| compound | symmetry | case | method | remark | result |
|---|---|---|---|---|---|
| TiWO5 | Amm2 | -0.8% uniaxial strain along [010] | BLYP | - | D(E) averaged from about 0.2 eV below to about 0.2 eV above E<sub>F</sub> 0.094 states/eV per atom; ΔE vs. the undeformed cell 0.733 meV/atom; applied uniaxial stress (σ > 0 for tension) -2.254 GPa |
| SnSiGe<sub>2</sub> | R3m | - | PET-OMAD-S (machine-learned potential) | - | formation energy 0.1 eV per atom |
| TaMoC<sub>2</sub> | P4/mmm | fixed ZrTaC<sub>2</sub> cell | r²SCAN | - | D(E) averaged from about 0.2 eV below to about 0.2 eV above E<sub>F</sub> 0.527 states/eV per atom; Fermi velocity averaged over the Fermi surface 6.219 10⁵ m/s; G<sub>Hill</sub> 149.0 GPa; E<sub>VRH</sub> 361.4 GPa; single-crystal elastic constant C11 398.6 GPa; single-crystal elastic constant C12 114.8 GPa |
| shandite-type Co<sub>3</sub>InSnS<sub>2</sub> | - | - | PET-OMat-S (machine-learned potential) | - | atomic volume 16 A^3/atom |
| CaLi<sub>9</sub>Co<sub>2</sub> | P6/mmm | - | PBE | - | net magnetization 0.2 μB per atom |
| MoCo2 | Fd-3m | +2.4% biaxial strain in the (001) plane | PET-OMat-S (machine-learned potential) | - | ΔE vs. the undeformed cell 16.11 meV/atom; half-trace of the in-plane stress tensor (compression negative) 8.624 GPa |
| Zn<sub>2</sub>SnGeO<sub>6</sub> | R3 | +0.75% (10-10) biaxial strain | PBEsol | - | atomic volume 11 A^3/atom |
| SrIn<sub>2</sub> | P6<sub>3</sub>/mmc | +2% [1-100] uniaxial strain | revTPSS | - | D(E) averaged from about 0.2 eV below to about 0.2 eV above E<sub>F</sub> 0.184 states/eV per atom |
| LiBiTi<sub>2</sub>O<sub>6</sub> | R3 | +3% biaxial (0001) strain at constant perpendicular cell length | PBE | doubtful | harmonic mean of the directional hole effective masses 2.571 m_e |
| Sc2In3Al2N7 | R3m | +1% uniaxial strain along [0001] | PET-OMat-S (machine-learned potential) | - | atomic volume 11 A^3/atom |
| TiSeTe | - | ultrathin sheet | PW91 | - | D(E) averaged from about 0.2 eV below to about 0.2 eV above E<sub>F</sub> 0.432 states/eV per atom |
| In3Ga2AlN6 | P3m1 | - | PET-MAD-S 1.6 (machine-learned potential) | - | formation energy -0.5 eV per atom |
| RuFe | Cm | +1% biaxial strain in the (001) plane | PBEsol | doubtful | D(E) averaged from about 0.2 eV below to about 0.2 eV above E<sub>F</sub> 1.451 states/eV per atom; ΔE vs. the undeformed cell 4.124 meV/atom; half-trace of the in-plane stress tensor (compression negative) 5.569 GPa |
| Li2SiO3 | Cmc21 | -2.4% biaxial strain in the (100) plane | PET-OMat-S (machine-learned potential) | - | ΔE vs. the undeformed cell 5.665 meV/atom; half-trace of the in-plane stress tensor (compression negative) -3.785 GPa |
| Rh2AgCu3 | Pm | - | PBEsol | - | average Rh-site bond length (12 nearest neighbors) 2.659 Å |
| Ba2HgB2O6 | R-3m | - | MACE-MPA-0 (machine-learned potential) | - | formation energy -2.4 eV per atom |
| PtNiSi<sub>4</sub> | R-3m | - | PBEsol | - | crystallographic density D<sub>x</sub> 6.952 g/cc; average nearest-neighbor distance 2.365 Å; cell length a 3.955 Å; cell parameter along the c axis 38.73 Å; average Pt-site bond length (8 nearest neighbors) 2.474 Å |
| AlB<sub>5</sub>N<sub>6</sub> | R32 | - | LDA | doubtful: it includes the strain energy of another functional's geometry | formation energy -1.4 eV per atom |
| LaSnAlTiO6 | F-43m | - | r²SCAN | - | formation energy -3.0 eV per atom |
| LuFeBC | P4mm | fixed ScFeBC cell | PBEsol | - | calculated electronic band gap 0.0 eV |
| ZrPI | - | ultrathin sheet, strained +3% along both in-plane axes | r²SCAN | - | calculated direct gap E<sub>g</sub>,dir 2.150 eV |
| Hg<sub>2</sub>SSe | P3m1 | - | PBE | - | atomic volume 29 A^3/atom |
| TaVO<sub>5</sub> | P2/m | - | PBEsol | - | formation energy -2.5 eV per atom |
| HgZnSe<sub>2</sub> | P3m1 | - | LDA | - | atomic volume 25 A^3/atom |